rev-vdW-DF2//r2SCAN+rVV10 gives the etch step (*O)3SiH + HCl(g) → (*O)2SiHCl + *OH (HCl breaking the Si-O back bond) on α-cristobalite SiO2(101) with 4.9 Si-H per nm² (1.63 nm² cell) (remark: not checked against measurements) a binding energy of the reactant to the surface (negative if bound) of -0.25 eV, a reaction energy from separated reactants to product of 0.72 eV and a ΔE_r for the best of the sites examined (separated reactants to product) of 0.13 eV.
HSE06-D3(BJ)//r2SCAN+rVV10 with a CCSD(T) cluster correction predicts that the reaction Si-H* + MoCl5 → Si-MoCl4* + HCl (ligand exchange on a hydrogen-ended surface) on Si(100)-(2×1), with one H on each dimer atom (1.18 nm² cell) (remark: not checked against measurements) has a binding energy before reaction (negative if bound) of -0.89 eV and a reaction energy from separated reactants to adsorbed products, before desorption of -0.97 eV.